DFT results

* t-Hf₀.₅Zr₀.₅O₂ (101) slab in vacuum (P42/nmc, 5 cation layers), Miller indices w.r.t. a = 3.6, b = 3.6, c = 5.2 Å, alternating Hf/Zr planes, 1×(3O→2N) per face, 45 Å² cell: r2SCAN+rVV10 (remark: not checked against measurements; it may have no barrier to the lower form; only metastable) diagonal component of the surface stress tensor along the 7.16 Å cell edge (tension positive) 6.18 N/m, surface stress σs perpendicular to the 7.16 Å cell vector (negative if compressive) 2.80 N/m, absolute shear surface stress along the 7.16 Å lattice vector 0.37 N/m